Computed values

| compound | symmetry | method | remark | largest spin moment on one atom [μB] |
|---|---|---|---|---|
| Mn2NF | No. 166 | DFT-HSE06 | not the ground state | 3.752 |